Computed values

IrSn₄, film, in (100) orientation,, roughly 13 Å in thickness, outermost Sn sites occupied by Ge by DFT (PBEsol) => density of states within about 0.2 eV of the Fermi level 0.455 states/eV per atom
U₂PN₂ in P-3m1, #164, (10-11) surface plane, 8.7-Å-thick slab by PBEsol+SOC (remark: doubtful: the average over energy may be far from the value at the Fermi level itself, and can even change the other way) => density of states within about 0.2 eV of the Fermi level 1.927 states/eV per atom